FeNi2 [I4_1/amd] by PBEsol+DMFT -> largest lasting moment of a d shell in the paramagnet 2.433 μB, largest instantaneous moment of a d shell 2.692 μB